Formula  System  Functional  Remark  Result
the reaction CH2C* → CHC* + H* on Si-terminated tetragonal WSi2(112)  -  harmonic transition-state theory on r2SCAN+rVV10//rev-vdW-DF2  the same calculation in rev-vdW-DF2 missed its lab check on barriers  log10 of the backward rate constant in s⁻¹ (300 °C, per site at unit coverages) 1.1
reaction NiCl* → Ni* + Cl* on Al/Ni-terminated NiAl(110) precovered with 6.4 CH per nm²  0.94 nm² surface supercell  harmonic transition-state theory on RPBE//rev-vdW-DF2  the layer rearranges into a lower form than its reference; the surface itself rearranges; the layer has a lower arrangement that the search missed; counts from the reactant's rearranged layer  log10 of the backward rate constant in s⁻¹ (300 °C, per site at unit coverages) 7.1
dissociation of SiCl* into Cl* and Si* on Si-terminated C54 TiSi2(111)  -  harmonic transition-state theory on RPBE//rev-vdW-DF2  the surface itself rearranges  log10 of the backward rate constant in s⁻¹ (300 °C, per site at unit coverages) 8.9
reaction Ta(CH2)* → Ta* + CH2* on Si-terminated TaSi2(10-12)  -  harmonic transition-state theory on r2SCAN+rVV10//rev-vdW-DF2  the same calculation in rev-vdW-DF2 missed its lab check on barriers; the surface itself rearranges; the barrier may be too low, as DFT didn't follow the whole path  log10 of the backward rate constant in s⁻¹ (300 °C, per site at unit coverages) 6.1
AlH3–N(CH3)3 bond cleavage in adsorbed AlH3(N(CH3)3), leaving AlH3* and N(CH3)3*, on the Al/Ir-terminated (110) surface of IrAl  -  harmonic transition-state theory on RPBE//rev-vdW-DF2  a bond is so stretched that an adsorbate may be little more than its pieces; it probably has a faster way to split  log10 of the backward rate constant in s⁻¹ (300 °C, per site at unit coverages) 10.7
the reaction H2O* + O* → 2 OH* on Rh(111)  -  harmonic transition-state theory on rev-vdW-DF2  this method missed its lab check on barriers  log10 of the backward rate constant in s⁻¹ (300 °C, per site at unit coverages) 12.1
the reaction H2* → 2 H* on Ru(0001) precovered with 2.5 chd per nm²  1.59 nm² cell, chd: 1,3-cyclohexadiene  harmonic transition-state theory on rev-vdW-DF2  this method missed its lab check on clean surfaces' barriers  log10 of the backward rate constant in s⁻¹ (300 °C, per site at unit coverages) 7.0; log10 of the reaction probability per collision from the gas (300 °C, if the layer doesn't block it) -0.1
reaction of adsorbed Mo(NH2)Br2 to form adsorbed Mo(HBr)(NH)Br at the molybdenum/nitrogen-terminated (001) face of beta-phase Mo2N  -  harmonic transition-state theory on rev-vdW-DF2  this method missed its lab check on barriers; the program warned about an electronic state; only an estimate, as no saddle converged  log10 of the backward rate constant in s⁻¹ (300 °C) 9.2
SiH3F* dissociation to SiH2F* + H* at the (211) surface of iridium  -  harmonic transition-state theory on optB88-vdW//rev-vdW-DF2  the same calculation in rev-vdW-DF2 missed its lab check on barriers; a pose with a barely broken bond is lower; it probably has a faster way to split; no saddle was found on the path  log10 of the backward rate constant in s⁻¹ (300 °C, per site at unit coverages) -1.4
reaction Al(CH3CH(CH2)CH3)3* → Al(CH3CH(CH2)CH3)2* + CH3CH(CH2)CH3* on Al-terminated RuAl(100)  -  harmonic transition-state theory on RPBE//rev-vdW-DF2  -  log10 of the backward rate constant in s⁻¹ (300 °C, per site at unit coverages) 7.6; log10 of the reaction probability per collision from the gas (300 °C) -11.0
SiF4* dissociation to SiF3* + F* at the (110) surface of molybdenum  -  harmonic transition-state theory on RPBE//rev-vdW-DF2  the saddle is mainly another motion than the bond's breaking  log10 of the backward rate constant in s⁻¹ (300 °C, per site at unit coverages) 4.1; log10 of the reaction probability per collision from the gas (300 °C) -8.5
TiI₄(a) → TiI₃(a) + I(a) on TiN(100)-N/Ti  -  harmonic transition-state theory on RPBE//rev-vdW-DF2  DFT didn't follow the whole path  log10 of the backward rate constant in s⁻¹ (300 °C, per site at unit coverages) 2.7; log10 of the reaction probability per collision from the gas (300 °C) -1.1
the reaction CpH* → (Cp)* + H* on Al-terminated Al3Ta(110)  -  harmonic transition-state theory on rev-vdW-DF2  this method missed its lab check on barriers; a lower minimum than the products' lies just after the saddle  log10 of the backward rate constant in s⁻¹ (300 °C, per site at unit coverages) 7.0
BBB(ads) → B2(ads) + B(ads) on Si-terminated tetragonal MoSi2(112)  -  harmonic transition-state theory on optB88-vdW//rev-vdW-DF2  the same calculation in rev-vdW-DF2 missed its lab check on barriers; the surface itself rearranges; an adsorbed atom has sunk below the surface; the saddle has no imaginary mode on a rigid slab; the barrier may be too low, as DFT didn't follow the whole path  log10 of the backward rate constant in s⁻¹ (300 °C, per site at unit coverages) 5.4
surface reaction AlHCl_ads → AlH_ads + Cl_ads on RhAl(110), Al/Rh termination  -  harmonic transition-state theory on RPBE//rev-vdW-DF2  -  log10 of the backward rate constant in s⁻¹ (300 °C, per site at unit coverages) 12.0
the reaction dmap* → CH3N(CH3)CH2CH(CH2)O* + H* on Al-terminated θ-CuAl2(001)  dmap: 1-dimethylamino-2-propoxide  harmonic transition-state theory on RPBE//rev-vdW-DF2  the surface itself rearranges  log10 of the backward rate constant in s⁻¹ (300 °C, per site at unit coverages) 1.6